Calculated properties

HSE06-D3//r²SCAN+rVV10 gives atomic H adsorbed on Si(100)-(2×1), with one H on each dimer atom (coverage 0.85 per nm²) (remark: not checked against measurements; a bond of the surface opens) an energy of adsorption, negative when adsorption is favorable of -1.24 eV and an E_ads (vs. ½ H₂) of 1.03 eV.

HSE06-D3//r²SCAN+rVV10 gives HCl on the α-Al₂O₃(0001) facet, hydroxylated with 5.1 terminal and 5.1 bridging OH per nm² (coverage 0.73 per nm², intact) (remark: not checked against measurements; at best metastable, as a reacted form is lower in r2SCAN+rVV10) an energy of adsorption, negative when adsorption is favorable of -0.23 eV.

rev-vdW-DF2 gives Ti(OiPr)4 adsorbed on TiN(111), with a full layer of O in the places of the next N (coverage 0.68 per nm², intact) (remark: not checked against measurements; an idealized termination; a bond of the surface opens) an energy of adsorption, negative when adsorption is favorable of -1.82 eV.

RPBE-D3//r²SCAN+rVV10 predicts that AlMe2Cl adsorbed on 4H-SiC(0001), with one OH on each top Si atom (coverage 1.02 per nm², intact) (remark: not checked against measurements; an idealized termination; counts from the monomer, though the vapour can be largely dimers) has an energy of adsorption, negative when adsorption is favorable of -0.76 eV.

ωB97M-V//r²SCAN+rVV10 predicts that aniline adsorbed on a free monolayer of WSe2 (coverage 0.66 per nm², intact) (remark: not checked against measurements) has an energy of adsorption, negative when adsorption is favorable of -0.74 eV.

rev-vdW-DF2//r²SCAN+rVV10 gives the OH/In₀.₅Ga₀.₅As(110) adsorption system with a bare substrate (coverage 0.69 per nm², intact) (remark: the same calculation in r2SCAN+rVV10 missed its lab check; the alloy is an ordered stand-in) an energy of adsorption, negative when adsorption is favorable of -2.66 eV.

rev-vdW-DF2 predicts that H2O adsorbed on Ir(111), with a quarter layer of O in fcc hollows (2×2) (coverage 0.98 per nm², intact) (remark: not checked against measurements) has an energy of adsorption, negative when adsorption is favorable of -0.72 eV.

r²SCAN+rVV10 gives Hf(OMe)4 adsorbed on Mo(110), with half a layer of O in threefold hollows (2×1) (coverage 0.89 per nm², intact) (remark: not checked against measurements; counts from the monomer, though the vapour can be largely dimers) an energy of adsorption, negative when adsorption is favorable of -2.85 eV.

r²SCAN+rVV10//rev-vdW-DF2 predicts that CH3CHCH2 adsorbed on Ni-terminated δ-Ni2Si(100) (axes b < a < c) (remark: the same calculation in rev-vdW-DF2 missed its lab check) has an E_ad (negative = bound) of -1.55 eV and a formation energy relative to CH₄(g) and H₂(g) of 1.62 eV.

rev-vdW-DF2 predicts that adsorbed cyclo-CH₂CH₂CH₂CH₂CH₂CH₂CHCH on the (0001) surface of ruthenium (remark: this method missed its lab check) has an E_ad (negative = bound) of -1.89 eV and a formation energy relative to CH₄(g) and H₂(g) of 4.97 eV.

r²SCAN+rVV10 predicts that MoF6 adsorbed on chlorinated monoclinic HfO2(-111), with 2.3 terminal Cl and 6.9 bridging Cl per nm² (coverage 0.76 per nm², intact) (remark: not checked against measurements) has an energy of adsorption, negative when adsorption is favorable of -0.33 eV.

HSE06-D3//r²SCAN+rVV10 predicts that Cl₂ on the bare surface of amorphous InGaZnO₄ (coverage 0.86 per nm², intact) (remark: not checked against measurements; partly dissociated, with a bond stretched by over 18%; one small patch, and a learned potential made the glass; at best metastable, as a reacted form is lower in r2SCAN+rVV10) has an energy of adsorption, negative when adsorption is favorable of -0.81 eV.